Simulation summary

When the band of the skeletal bend at CH bonded to two C and Ir (the 2nd highest in wavenumber of 3 such; 2 modes per cell) at the reacting site before the step C5H5* + H* → CpH (earlier: CpH dissociates at a bond to H) on bare Ir(111) (1.0 nm² cell) is calculated with r²SCAN+rVV10 (remark: not checked against measurements), the infrared intensity I⊥ (per cell, field perpendicular to the surface plane) is 0.1 km/mol. We ran GGA-PBEsol on the band of the bend of OH bonded to Si (mixed with the Si-O stretch of OH bonded to Si; motion of the slab's own bonds; one mode per cell) at the reacting site before the step B-O-H* + Hf(NMe2)4 → B-O-Hf(NMe2)3* + HNMe2 (earlier: BCl3 binds at O-H and loses Cl as HCl, then H2O replaces the grafted group's Cl with OH, releasing HCl (twice)) on α-cristobalite SiO2(101) slab bearing 4.9 single silanols (≡Si-OH) per square nanometer of surface (supercell cross-section 1.6 nm²) (remark: not checked against measurements) and found that its infrared intensity I⊥ (per cell, field perpendicular to the surface plane) is 38 km/mol. When the band of the Hf-Cl stretch of Cl bonded to Hf (one mode per cell) at the reacting site before the step HfCl3* → HfCl2* + Cl* (earlier: HfCl4 dissociates at its bond to Cl) on bare monoclinic HfO2 (-111) slab (supercell cross-section 1.3 nm²) is calculated with GGA-PBEsol (remark: not checked against measurements; rough, from few k-points), the per-cell infrared absorption intensity summed over x and y in the surface plane is 83 km/mol. When the band of the O-C stretch of CH3 bonded to O (one mode per cell) at the reacting site after the step MeOH → OMe* + H* (MeOH dissociates at a bond to H) on Ru(0001) with 0.25 ML of O in hcp hollows, (2×2) (supercell cross-section 1.0 nm²) is calculated with rev-vdW-DF2 (remark: not checked against measurements; the product may have lower forms), the infrared intensity I⊥ (per cell, field perpendicular to the surface plane) is 53 km/mol. We ran GGA-PBEsol on the band of the rock of GeH2 bonded to Ge (mixed with the wag of H bonded to Ge and Si; rock of GeH2 bonded to two Ge; one mode per cell) at the reacting site after the step Ge2H6(g) → Ge2H5* + H* (at the two atoms of one dimer (bare Si and bare Ge)) on (2×1) reconstruction of clean Si(001) (supercell cross-section 2.4 nm²) (remark: not checked against measurements; the product may have lower forms; rough, from few k-points) and found that its per-cell infrared absorption intensity summed over x and y in the surface plane is 90 km/mol. We ran GGA-PBEsol on the band of the bend of OH bonded to Al (the higher in wavenumber of 2 such; one mode per cell) at the reacting site after the step O-H* + HfCl4 → O-HfCl3* + HCl on α-Al2O3(1-102) (hydroxylated, terminal OH: 4.1 nm⁻², bridging OH: 4.1 nm⁻²) (supercell cross-section 1.2 nm²) (remark: not checked against measurements; the product may have lower forms; less sure, as it couples to atoms that were held) and found that its infrared intensity I⊥ (per cell, field perpendicular to the surface plane) is 0.8 km/mol. When the band of the bend of OH bonded to two Zn (the higher in wavenumber of 2 such; one mode per cell) at the reacting site after the step O-H* + MoO2Cl2 → O-MoO2Cl* + HCl on amorphous InGaZnO4 with 6.9 OH per nm² (1.2 nm² cell) is calculated with r²SCAN+rVV10 (remark: not checked against measurements; one small patch, and a learned potential made the glass; the product may have lower forms), the infrared intensity I⊥ (per cell, field perpendicular to the surface plane) is 0.0 km/mol. When the band of the up-and-down vibration of H bonded to three Mo (mixed with the in-plane vibration of H bonded to three Mo; one mode per cell) at the reacting site after the step C5H5* → C5H4* + H* (earlier: Cp is adsorbed alone) on bare molybdenum (110) substrate (supercell cross-section 1.1 nm²) is calculated with GGA-PBEsol (remark: not checked against measurements; the product may have lower forms), the infrared intensity I⊥ (per cell, field perpendicular to the surface plane) is 0.0 km/mol. We ran GGA-PBEsol on the band of the skeletal bend at Si bonded to C, N and two O (mixed with the skeletal bend at C bonded to two C and Si; skeletal bend at CH bonded to two C; the 2nd highest in wavenumber of 3 such; one mode per cell) at the reacting site after the step N-H* + SiPh(OMe)3 → N-SiPh(OMe)2* + MeOH on β-Si3N4(0001) with 6.0 NH2 and 6.0 NH per nm² (1.5 nm² cell) (remark: not checked against measurements; the product may have lower forms; less sure, as it couples to atoms that were held) and found that its infrared intensity I⊥ (per cell, field perpendicular to the surface plane) is 28 km/mol. When the band of the rock of CH3 bonded to Si (the 3rd highest in wavenumber of 3 such; one mode per cell) at the reacting site after the step O-H* + SiMe3(NMe2) → O-SiMe3* + HNMe2 on GaAs(110) slab with a single H adsorbed on every top-layer As and a single OH on every top-layer Ga (supercell cross-section 1.4 nm²) is calculated with r²SCAN+rVV10 (remark: not checked against measurements; the product may have lower forms), the infrared intensity I⊥ (per cell, field perpendicular to the surface plane) is 0.1 km/mol. When the band of the skeletal bend at Ti bonded to six O (mixed with the symmetric Hf-O stretch of O bonded to Hf and two Ti; one mode per cell) at the reacting site after the step HfCl4 → HfCl3* + Cl* on bare rutile TiO2(110) (supercell cross-section 1.1 nm²) is calculated with GGA-PBEsol (remark: not checked against measurements; the product may have lower forms; rough, from few k-points), the per-cell infrared absorption intensity summed over x and y in the surface plane is 73 km/mol. We ran r²SCAN+rVV10 on the band of the twist of SiH2 bonded to C and Si (mixed with the bend of SiH bonded to two Ge and Si; rock of CH3 bonded to Si; one mode per cell) at the reacting site after the step SiH3CH3(g) → SiH2CH3* + H* (at the two atoms of one dimer (bare Si and bare Si)) on clean Si0.25Ge0.75(001)-2×1 (supercell cross-section 2.5 nm²) (remark: not checked against measurements; the product may have lower forms) and found that its infrared intensity I⊥ (per cell, field perpendicular to the surface plane) is 0.0 km/mol. We ran GGA-PBEsol on the band of the O-H stretch of OH bonded to two La (one mode per cell) at the reacting site after the step O-H* + MoO2Cl2 → O-MoO2Cl* + HCl on hydroxylated hexagonal La2O3(0001) surface with 10.0 OH/nm² (supercell cross-section 1.2 nm²) (remark: not checked against measurements; one of several forms of this termination; the product may have lower forms) and found that its infrared intensity I⊥ (per cell, field perpendicular to the surface plane) is 12 km/mol. When the band of the symmetric N-C stretch of CH3 bonded to N (3 modes per cell) at the reacting site after the step Ge-H* + Hf(NMe2)4 → Ge-Hf(NMe2)3* + HNMe2 on H–Ge(111) (one Ge–H bond per surface Ge) (supercell cross-section 1.2 nm²) is calculated with GGA-PBEsol (remark: not checked against measurements; the product may have lower forms), the infrared intensity I⊥ (per cell, field perpendicular to the surface plane) is 8.0 km/mol. We ran r²SCAN+rVV10 on the band of the Mo-Cl stretch of Cl bonded to Mo (one mode per cell) at the reacting site after the step MoO2Cl2 → MoO2Cl* + Cl* on bare bixbyite In2O3(111) (1.8 nm² cell) (remark: not checked against measurements; other bonds also changed, which the equation doesn't show; noisy force constants; the product may have lower forms) and found that its infrared intensity I⊥ (per cell, field perpendicular to the surface plane) is 79 km/mol.